First-principles data

formula & system & method & W(center)–O(ligand) distance [Å] & shortest center-to-ligand W-N distance [Å] & longest center-to-ligand W–N distance [Å] & ∠N–W–N [°] & smallest angle subtended at tungsten by its nitrogen and oxygen neighbours [°] & largest angle subtended at W by N and O [°] \\
\hline
gaseous WO2(NEt2)2⁺ & doublet, cation of: bis(diethylamido)dioxotungsten & ωB97X-D3(BJ) & 1.701 & 1.909 & 2.100 & 109 & 104 & 112 \\